DFT results

Compound; Space group; Functional; ΔEf [eV atom⁻¹]
Ti13Pt19N6; #221; DFT (PBEsol); -1.03
Li2Al2SiAs4; #62; DFT (r2SCAN); -0.53
V13S27; #2; DFT (r2SCAN); -0.99
Ti2In2N; R-3m; DFT (r2SCAN); -0.93